compound, case, theory, remark, "E_seg,FS (antisite, bulk Al3Sc substitutional site to Al3Sc fracture surface, negative if bound) [eV]"
Sc on Al sites at the coincidence-matched interface of N-terminated wurtzite AlN(000-1) with Al3Sc(111), "one antisite in an interface area of 1.16 nm², surface-cell ratio 4:13, relative rotation 13.9°, mismatch accommodated in AlN (3.2%, 3.2%)", r2SCAN meta-GGA, "not checked against measurements; an idealized interface, with no sites tried inside the AlN; the conductor would break within itself first; the fracture surfaces are metastable", -1.23